Computed values

At the PET-OMat-S (machine-learned potential) level, intermetallic Fe3Co2Ni (space group P4/mmm) (-1.5% biaxial strain in the (001) plane) shows an energy relative to the unstrained cell of 1.116 meV/atom and a mean in-plane stress, positive in tension of -0.832 GPa.
At the EAM (force field) level, PtAl2 (space group I4/mmm) (-3% biaxial strain in the (001) plane, other dimensions held) shows an energy relative to the unstrained cell of 20.93 meV/atom and a mean in-plane stress, positive in tension of -7.331 GPa.